m-HfO2, yttrium-fluorine pair (Y_Hf–F_O), charge +1, spin 1/2, on the O site with 3 Hf at a mean 2.08 Å, about C1 symmetry, nucleus: O with 2 Hf at 2.13 to 2.15 Å and 1 Y at 2.40 Å, with the most spin by HSE06 -> isotropic ¹⁷O hyperfine coupling a -47.1 MHz, axial ¹⁷O hyperfine coupling b (A∥ = a + 2b) -112 MHz, quadrupole coupling eQVzz/h of ¹⁷O -13.4 MHz, field-gradient asymmetry η 0.28, net spin on the atom (in its Voronoi cell) 0.748 electrons, net s spin on the atom (in its PAW sphere) 0.011 electrons
sapphire (Al2O3), copper-zinc pair (Cu_i–Zn_Al), charge +1, spin 1/2, about C1 symmetry, nucleus: O with 3 Al at 1.86 to 2.07 Å, 1 Cu at 1.95 Å and 1 Zn at 2.13 Å, 1.95 Å from the atom with the most spin by r2SCAN on HSE06 geometries (remark: in a test radical the isotropic part was over 25% off the all-electron value) -> isotropic ¹⁷O hyperfine coupling a -40.5 MHz, axial ¹⁷O hyperfine coupling b (A∥ = a + 2b) -18.4 MHz